Crystal; Space group; Functional; Result
Pt5Sn; P-62m; PET-OMat-S (machine-learned potential); "elastic constant C44 30.51 GPa; Poisson's ratio (Hill average) 0.425; longitudinal speed of sound in a polycrystal 3.627 km/s; transverse speed of sound in a polycrystal 1.311 km/s; elastic Debye temperature 174.5 K"
ZrTaSi; P-62m; MACE-MPA-0 (machine-learned potential); "elastic constant C44 125.8 GPa; Poisson's ratio (Hill average) 0.257; longitudinal speed of sound in a polycrystal 5.838 km/s; transverse speed of sound in a polycrystal 3.338 km/s; elastic Debye temperature 422.6 K"
Cd3Pt4Li; I4/mmm, No. 139; PET-OMAD-S (machine-learned potential); "elastic constant C44 67.13 GPa; Poisson's ratio (Hill average) 0.351; longitudinal speed of sound in a polycrystal 3.782 km/s; transverse speed of sound in a polycrystal 1.810 km/s; elastic Debye temperature 240.9 K"
LiCuInAlS4; I-4; revPBE0; "elastic constant C44 34.64 GPa; highest zone-centre vibration of the computed cell 422.4 cm⁻¹; Poisson's ratio (Hill average) 0.297; longitudinal speed of sound in a polycrystal 5.106 km/s; transverse speed of sound in a polycrystal 2.744 km/s; elastic Debye temperature 330.9 K"
Hf3Ru3BP2; P-62m, No. 189; PET-OMat-S (machine-learned potential); "elastic constant C44 117.3 GPa; Poisson's ratio (Hill average) 0.291; longitudinal speed of sound in a polycrystal 5.386 km/s; transverse speed of sound in a polycrystal 2.923 km/s; elastic Debye temperature 399.1 K"
TaV2N3; R32; PET-OMAD-S (machine-learned potential); "elastic constant C44 213.7 GPa; Poisson's ratio (Hill average) 0.210; longitudinal speed of sound in a polycrystal 7.888 km/s; transverse speed of sound in a polycrystal 4.777 km/s; elastic Debye temperature 750.1 K"
La2PdCuGe2; P-6m2, No. 187; PET-OMat-S (machine-learned potential); "elastic constant C44 27.01 GPa; Poisson's ratio (Hill average) 0.347; longitudinal speed of sound in a polycrystal 3.903 km/s; transverse speed of sound in a polycrystal 1.889 km/s; elastic Debye temperature 223.0 K"
CaSnTe2; P4/mmm, No. 123; PET-OMat-S (machine-learned potential); "elastic constant C44 11.71 GPa; Poisson's ratio (Hill average) 0.265; longitudinal speed of sound in a polycrystal 3.567 km/s; transverse speed of sound in a polycrystal 2.018 km/s; elastic Debye temperature 208.3 K"
Rb6Au4BrCl; I4/mmm; MACE-MPA-0 (machine-learned potential); "elastic constant C44 4.42 GPa; Poisson's ratio (Hill average) 0.263; longitudinal speed of sound in a polycrystal 1.962 km/s; transverse speed of sound in a polycrystal 1.113 km/s; elastic Debye temperature 112.1 K"
Mo3Ru5; P-6m2, No. 187; PET-OMAD-S (machine-learned potential); "elastic constant C44 106.4 GPa; Poisson's ratio (Hill average) 0.337; longitudinal speed of sound in a polycrystal 6.135 km/s; transverse speed of sound in a polycrystal 3.043 km/s; elastic Debye temperature 421.3 K"
MgNbPt2; P4/mmm, No. 123; DFT (LDA); "elastic constant C44 138.5 GPa; Poisson's ratio (Hill average) 0.277; longitudinal speed of sound in a polycrystal 4.948 km/s; transverse speed of sound in a polycrystal 2.746 km/s; elastic Debye temperature 367.3 K"
Al5As3Bi2; R3m, No. 160; MACE-MPA-0 (machine-learned potential); "elastic constant C44 20.23 GPa; Poisson's ratio (Hill average) 0.325; longitudinal speed of sound in a polycrystal 4.222 km/s; transverse speed of sound in a polycrystal 2.150 km/s; elastic Debye temperature 239.8 K"
LaAg5; P6/mmm, No. 191; PET-OMat-S (machine-learned potential); "elastic constant C44 17.82 GPa; Poisson's ratio (Hill average) 0.363; longitudinal speed of sound in a polycrystal 3.335 km/s; transverse speed of sound in a polycrystal 1.547 km/s; elastic Debye temperature 185.7 K"
SrGaAlS4; P4/nbm, No. 125; PET-MAD-S 1.6 (machine-learned potential); "elastic constant C44 23.37 GPa; highest zone-centre vibration of the computed cell 471.8 cm⁻¹; Poisson's ratio (Hill average) 0.249; longitudinal speed of sound in a polycrystal 4.755 km/s; transverse speed of sound in a polycrystal 2.749 km/s; elastic Debye temperature 317.0 K"
HgAs2; P-3m1, No. 164; DFT-PBEsol; "elastic constant C44 16.72 GPa; Poisson's ratio (Hill average) 0.313; longitudinal speed of sound in a polycrystal 2.697 km/s; transverse speed of sound in a polycrystal 1.407 km/s; elastic Debye temperature 166.4 K"
Pb4Zn2Se5Te; P-3m1, No. 164; MACE-MPA-0 (machine-learned potential); "elastic constant C44 21.15 GPa; Poisson's ratio (Hill average) 0.407; longitudinal speed of sound in a polycrystal 2.838 km/s; transverse speed of sound in a polycrystal 1.122 km/s; elastic Debye temperature 126.1 K"